Simulation summary

According to PET-OMAD-S (machine-learned potential), In₃PAs₂ [#156] has a formation energy of -0.19 eV/atom.

According to PBE, HfZr₂N₄ [#122] (remark: doubtful: it includes the strain energy of another functional's geometry) has a formation energy of -1.39 eV/atom.